Simulation summary

Calculations on La2ScCu (space group P4mm) with N12 (remark: doubtful) yield an electronic DOS in a window of about ±0.2 eV centered on the Fermi energy of 1.546 states/eV per atom.
Calculations on Ca6Mg2C (space group Fm-3m, no. 225) with DFT (r2SCAN) (remark: doubtful) yield an electronic DOS in a window of about ±0.2 eV centered on the Fermi energy of 0.862 states/eV per atom.
With hybrid DFT (HSE06), we obtain for VRh2Ga (space group P4/mmm) an electronic DOS in a window of about ±0.2 eV centered on the Fermi energy of 0.480 states/eV per atom and an average vF of 6.026 10⁵ m/s.
Calculations on CaAgZn2 (space group R3m) with r2SCAN+SOC yield an electronic DOS in a window of about ±0.2 eV centered on the Fermi energy of 0.444 states/eV per atom and an average vF of 7.743 10⁵ m/s.
Calculations on CoIr7 (space group Fm-3m, no. 225) with DFT (PBEsol) yield an electronic DOS in a window of about ±0.2 eV centered on the Fermi energy of 1.194 states/eV per atom, a spin polarization near the Fermi level of 16.45 %, a Voigt–Reuss–Hill shear modulus of 215.0 GPa, a polycrystalline Young's modulus (Hill) of 526.7 GPa, a single-crystal elastic constant C11 of 544.2 GPa and a single-crystal elastic constant C12 of 206.9 GPa.
Calculations on Au2Ge2BiSb (space group Pm, no. 6) (+0.5% uniaxial strain along [001]) with hybrid DFT (HSE06) (remark: doubtful: it relaxed to a cell whose proportions differ from the given one's by over 8%) yield an electronic DOS in a window of about ±0.2 eV centered on the Fermi energy of 0.397 states/eV per atom, an energy relative to the unstrained structure of 0.118 meV per atom and a σ (uniaxial, tension positive) of 0.296 GPa.
With DFT (PBEsol), we obtain for Ba2MgInZn2Ga4 (space group C222, no. 21) (remark: doubtful) an electronic DOS in a window of about ±0.2 eV centered on the Fermi energy of 0.416 states/eV per atom.
Calculations on FePdPt2 (space group P4/mmm, no. 123) (-1.5% uniaxial strain along [110]) with DFT (r2SCAN) yield an electronic DOS in a window of about ±0.2 eV centered on the Fermi energy of 0.649 states/eV per atom, a max. atomic spin moment ms of 3.565 μB, an energy relative to the unstrained structure of 2.637 meV per atom and a σ (uniaxial, tension positive) of -4.069 GPa.
Calculations on In4BSb5 (space group Imm2, no. 44) (-0.5% biaxial strain in the (001) plane) with DFT (r2SCAN) yield an electronic DOS in a window of about ±0.2 eV centered on the Fermi energy of 0.035 states/eV per atom, an energy relative to the unstrained structure of 0.357 meV per atom and an average in-plane stress (tensile positive) of -0.370 GPa.
Calculations on WMoCo2 (space group Cmmm) with AM05 yield an electronic DOS in a window of about ±0.2 eV centered on the Fermi energy of 0.670 states/eV per atom, a direction-averaged ωp of 6.367 eV and a direction-averaged ρλ of 7.482 10⁻¹⁶ Ω m².
With hybrid DFT (HSE06), we obtain for Mo2Ru3Ni (space group P3m1, no. 156) (+2.25% shear strain between [11-20] and [1-100]) an electronic DOS in a window of about ±0.2 eV centered on the Fermi energy of 0.776 states/eV per atom, an energy relative to the unstrained structure of 1.917 meV per atom and a τ of 2.075 GPa.
Calculations on K2TiRuC6 (space group Fm-3m) (on the lattice of K2TiRuO6) with PBEsol+SOC yield an electronic DOS in a window of about ±0.2 eV centered on the Fermi energy of 0.435 states/eV per atom.
With WC, we obtain for YAg2In4 (space group P4/mmm, no. 123) an electronic DOS in a window of about ±0.2 eV centered on the Fermi energy of 0.411 states/eV per atom.
Calculations on ZrMo2B2 (space group I4/mmm, no. 139) with LDA (VWN) yield an electronic DOS in a window of about ±0.2 eV centered on the Fermi energy of 0.342 states/eV per atom.
With DFT-LDA, we obtain for ZrGaAl2 (space group I4/mmm, no. 139) an electronic DOS in a window of about ±0.2 eV centered on the Fermi energy of 0.309 states/eV per atom and an average vF of 6.596 10⁵ m/s.
With DFT (PBEsol), we obtain for TiMoS2Se2 (space group P-6m2, no. 187) an electronic DOS in a window of about ±0.2 eV centered on the Fermi energy of 0.456 states/eV per atom.